Compound	System	Functional	Result
gaseous LiBr⁺	doublet, cation of: lithium bromide	ωB97X-D3(BJ)	Li partial atomic charge (Hirshfeld) 0.75 e; Br partial atomic charge (Hirshfeld) 0.25 e; Li Hirshfeld spin population 0.02; Br Hirshfeld spin population 0.98
gaseous LiCp⁺	doublet, cation of: (cyclopentadienyl)lithium	ωB97X-D3(BJ)	Li partial atomic charge (Hirshfeld) 0.62 e; Hirshfeld fragment charge of Cp 0.38 e; Li Hirshfeld spin population 0.04; Hirshfeld spin population ρs(Cp) 0.96